DFT results

P substituting for Si at the coincidence interface of tetragonal MoSi2(110) with Si-terminated 3C-SiC(111) (area per solute 0.71 nm², supercell with 4:9 surface cells, rotation angle 0.1°, in-plane strains in SiC of -2% and -2.3%) was studied in PBEsol (remark: not checked against measurements; an idealized interface, with no sites tried inside the SiC), where its E_seg,min (from a substitutional site in bulk MoSi₂, negative if bound) equals -0.60 eV. Within ωB97M-V//r²SCAN+rVV10, GaEt3 adsorbed on chlorinated monoclinic HfO2(-111), with 2.3 terminal Cl and 6.9 bridging Cl per nm² (not dissociated, surface concentration 0.76E14 cm-2) (remark: not checked against measurements) is found to have a binding energy to the surface (negative if bound) of -0.82 eV. the reactant complex of the gas-phase ligand exchange Cu(acac)2 + BH3 → CuH(acac) + BH2OC(CH3)(CHC(CH3)(O)) (doublet; acac: acetylacetonate) was studied in ωB97X-D3(BJ), where its r(Cu–O) of the scissile bond equals 2.00 Å, its Mayer bond order of the Cu–O bond broken in the reaction equals 0.96, its r(B–H) of the scissile bond equals 1.24 Å, its Mayer bond order of the B–H bond broken in the reaction equals 0.87, its distance between the Cu and H atoms that become bonded in the reaction equals 2.10 Å and its copper-hydrogen bond order from Mayer analysis for the bond that the reaction forms equals 0.11. Within PBEsol (partly with r²SCAN force constants) + T-matrix and Boltzmann transport, Na at the Ga position (NaGa) in cubic GaP (defects of charge -2 at 1 × 10²⁰ cm⁻³, no scattering by free electrons or holes) (remark: the same calculation in r2SCAN missed its lab check on dopants that give free carriers; the defect's scattering is probably a little low) is found to have a decrease in the lattice contribution to the thermal conductivity at 300 K of 69 % and a thermal resistivity increment ΔW (300 K) of 23 m K/kW. Within RPBE//r²SCAN+rVV10, the reaction AlCl* + F* + SiCl4(g) → AlCl2* + SiFCl3(g) at a top Al atom (originally bonded to 4 F and 2 O) on amorphous AlOF (a-AlOF) (rebuilt surface geometry, in-plane cell area 1.39 nm²) (remark: not checked against measurements; a state may be metastable; one site of one small amorphous model) is found to have a ΔE_rxn for the ligand-uptake step of 0.13 eV. An O atom (bonded to 1 In and 3 Zn at 1.99 to 2.16 Å) in a-InGaZnO (In:Ga:Zn = 2:1:3) (undefected host, quenched structure no. 1) was studied in r²SCAN with semicore states (remark: such values missed their lab check; a learned potential made the glass), where its ¹⁷O C_Q equals -2.59 MHz. A Zn atom (bonded to 4 O at 1.93 to 2.04 Å) in amorphous In-Zn oxide (In:Zn = 1:3) (defect-free, quenched sample 3) was studied in HSE06 on r²SCAN geometries (remark: such values missed their lab check; a learned potential made the glass), where its C_Q (e²qQ/h) of ⁶⁷Zn equals 23.4 MHz. A neutral P atom on Si's site in 4H-SiC(0001̄):H (surface supercell of 0.98 nm²) was studied in r²SCAN+rVV10, where its average P–host bond length for P in the second atomic layer equals 1.81 Å, its mean length of the P atom's bonds to the host (in the fourth atomic layer) equals 1.82 Å and its average P–host bond length for P in the sixth atomic layer equals 1.83 Å.